DFT results

PBE predicts that a (0001)-oriented surface of SnInAu [R-3m, no. 166] (slab thickness = 15.3 Å) has a DOS within ~0.2 eV of EF of 0.408 states/eV per atom.
HSE06@PBE predicts that the (100) surface of InGa2P3 [Imm2] (7.9 Å film) has an electron affinity of 3.76 eV.
PBEsol gives Ga substituting for Si in Si2N2O [Cmc21] (12.5% Ga) (remark: doubtful: the moment doesn't fit the electron count, so bands are partly filled on this k-mesh) a total magnetization of the cell of 0.886 Bohr magnetons and a max. atomic spin moment ms of 0.167 Bohr magnetons.
revPBE+D3(BJ) gives a free-standing 2D crystal of LiSbSe2 [P4/nmm, no. 129] (2-layer) (remark: doubtful) a WF of 4.46 eV.
Measurements on NiSi (Pnma) find a work function of 4.84 eV (approximate value). optB88-vdW predicts that a (100)-oriented surface of B31 nickel monosilicide (slab thickness = 10.3 Å) has a WF of 4.79 eV.
optB88-vdW gives a neutral H interstitial in Ge3STe2 [Cm] (24-atom cell, from the pure elements) (remark: doubtful: it includes the strain energy of another functional's geometry) an E_form of 1.27 eV.
PBEsol predicts that neutral V_Al (site 1 of 3) in Al6ZnPd [Pmmm, no. 47] (32-atom cell, chemical potentials of the pure elements) has an E_form of 1.03 eV.
PBEsol gives a (100)-oriented surface of ZnTiTe4 [P2/m, no. 10] (slab thickness = 11.8 Å) a mean NN distance of 2.724 Å, an extent of the slab's atomic coordinates along the surface normal of 9.438 Å and a separation of the closest pair of atoms of 2.667 Å.
PET-OMat-S (machine-learned potential) predicts that spinel nickel cobalt sulfide has a heat of formation of -0.47 eV atom⁻¹.
r2SCAN gives Sc2InAl2N5 [C2/m] a calculated energy band gap of 1.30 eV.
SevenNet-l3i5 (machine-learned potential) predicts that a (010)-oriented surface of NbTiO4 [Cmmm, no. 65] (slab thickness = 13.5 Å) has a surface energy γ of 0.51 J/m^2.
MACE-MPA-0 (machine-learned potential) gives neutral V_Zn in ordered Mg0.5Zn0.5O [P-4m2, no. 115] (32-atom cell, chemical potentials of the pure elements) an E_form of 4.36 eV.
PBE predicts that neutral V_Si (site 1 of 2) in ordered Hf0.5Zr0.5SiO4 [I-4m2, no. 119] (36-atom cell, chemical potentials of the pure elements) has an E_form of 14.74 eV.
PBE gives a (001)-oriented surface of SnGe5 [C2/m, no. 12] (10.7 Å layer with hydrogen surface passivation) a calculated energy band gap of 0.50 eV.
LDA gives Ga5P2Sb3 [Imm2] a maximum phonon frequency at Γ (simulation cell) of 361.8 cm^-1.
PET-MAD-S 1.6 (machine-learned potential) predicts that NbTaCN [Imm2, no. 44] has a heat of formation of -0.92 eV atom⁻¹.